According to HSE06 hybrid DFT, Hg6(PF6)Te4F3 (I4/m) has a calculated band gap of 3.11 eV.

At the r2SCAN meta-GGA level, LiBi2 (P4/mmm) shows a net magnetic moment of 0.00 μB/atom.

At the r²SCAN with spin-orbit coupling level, PdPtGe2Se2 (P21) shows a spin splitting at the valence edge in r2SCAN of 53 meV, a spin splitting at the conduction edge in r2SCAN of 77 meV and a valley splitting of the valence edge in r2SCAN of 0.000 meV.

According to r²SCAN+rVV10, Ca3Al2As4 (C2/c) has a hole mass in the heaviest direction of 0.79 mₑ, a holes' distance to the next band at their edge of 0.52 eV, an electrons' least distance to the next band, among the states near their edge of 0.07 eV, a holes' least distance to the next band, among the states near their edge of 0.44 eV, a distance from the electrons' edge to the other spin's of 0.00 eV and a distance from the holes' edge to the other spin's of 0.00 eV.

According to r²SCAN+rVV10, BiCO2I3 (R32) has a density of 4.71 g/cm³, an energy above competing phases of 149 meV/atom and a cohesive energy of 3.64 eV/atom.

According to Boltzmann equation in PET-MAD, on a structure that the potential relaxed and DFT didn't, SrCa2I4Br2 (C2/m) (temperature: 300) has a share of the lattice thermal conductivity that is tunnelling between modes at 300 K by the Boltzmann equation in a learned potential of 18 %, a share of the heat-carrying phonons' scattering that is by four-phonon collisions at 300 K by the Boltzmann equation in a learned potential of 20 % and a free path beyond which half of the heat is carried at 300 K by the Boltzmann equation in a learned potential of 4.6 nm.

At the anisotropic Eliashberg theory in PBEsol level, Ba2Al2GeSi (P-6m2) shows a superconducting temperature by anisotropic Eliashberg theory of 7.0 K.

According to r²SCAN+rVV10, ScPt2Si (Cmcm) has a net magnetic moment of 0.00 μB/atom.

According to HSE06 hybrid DFT, LiHF2 (Pmn21) has an energy above competing phases of 40 meV/atom.

At the r²SCAN+rVV10 level, BaCaMg4Bi4 (P2/m) shows a net magnetic moment of 0.00 μB/atom.

According to r²SCAN+rVV10, CaSn2As2 (R-3m) has a volume of 25.9 Å³/atom.

At the r²SCAN+rVV10 level, Al2TeSe4 (I4/m) shows a formation energy of -0.72 eV/atom.

According to r2SCAN meta-GGA, Cs4(N3)3Br (P42/mmc) has a density of 3.60 g/cm³, an energy above competing phases of 6 meV/atom and a cohesive energy of 3.82 eV/atom.

According to r²SCAN+rVV10, Nb6MoPd (R-3m) has a share of sunlight that a flat surface absorbs of 29 %, a plasmonic quality −ε1/ε2 at 633 nm of 0.48, a reflectance at 633 nm of 69 %, a transmittance of daylight through a film 10 nm thick of 17 %, a contrast of the reflectance between polarisations at 633 nm of 2 points and a mean ε2 of the transitions between bands from 800 to 2500 nm of 70.5.

At the r²SCAN+rVV10 level, SnBrF (P21) shows a volume of 23.2 Å³/atom.

At the GW (G0W0@r²SCAN) level, Mg4GeS5 (I4) (start: r²SCAN) shows a calculated band gap of 2.51 eV.

According to r2SCAN meta-GGA, perovskite-type Sc3InB has a density of 4.21 g/cm³, an energy above competing phases of 82 meV/atom and a states at Fermi level of 0.83 per eV per atom.

At the r2SCAN meta-GGA level, LiTmCuF6 (P312) shows a formation energy of -3.29 eV/atom.

According to r2SCAN meta-GGA, Hf6IrAl2 (P-62m) has a net magnetic moment of 0.00 μB/atom.

According to HSE06 hybrid DFT, K5Ti3O6F5 (P21) has a calculated band gap of 2.80 eV.

According to GGA-PBEsol, LiSc3O4 (Pm-3m) has a formation energy of -3.10 eV/atom.

According to r2SCAN meta-GGA, LiNiPdGe (Pnma) has a net magnetic moment of 0.00 μB/atom.

According to vdW-DF3-opt2, LiW2N4H3 (R3m) has an energy above competing phases of -4 meV/atom.

According to r²SCAN, of the electrons alone, at long wavelengths, InTiTaO6 (P42) has a refractive index of 2.322 and a birefringence of 0.090.